DFT results

formula & space group & theory & formation energy per atom [eV atom⁻¹] \\
\hline
Pt3AlPb2I2 & Imm2 & LDA & -0.25 \\